[CCSD(T)//ωB97X-D3(BJ)] the gas-phase protolysis SiCl4 + CH3OH → SiCl3OCH3 + HCl: ΔH_rxn at 298 K = -33.7 kJ/mol